DFT results

Calculations on a singly coordinated O bonded to one Hf near the a-HfO2/monolayer WS2 interface (2.0 Å into the a-HfO2 from interface 1) with TASK (remark: one site in one model; shallow levels aren't counted) yield a thermodynamically stable charge state for a Fermi energy at the VBM of single-layer WS2 of 0.00 e and an energetically favored charge state for a Fermi energy at the bottom of the conduction band of single-layer WS2 of -1 e.